Simulation summary

Compound	Case	Theory	C-H distance at the transition state (a bond that the reaction forms) [Å]	Zn-C distance at the transition state (a bond that the reaction breaks) [Å]	N-H distance at the transition state (a bond that the reaction breaks) [Å]	Lower bound on the transition state's imaginary frequency [cm-1]
H-covered GaN(000-1) surface	reaction Zn(C2H5)2(g) + H* → ZnC2H5* + C2H6(g) (exchange with a surface group; the molecule's C atom bonds to the surface group's H atom, and the rest of the molecule stays on the surface) at a surface N atom, H adatoms at 0.75 per surface atom, 1.05 nm² cell	r2SCAN+rVV10	1.37	2.29	1.39	1273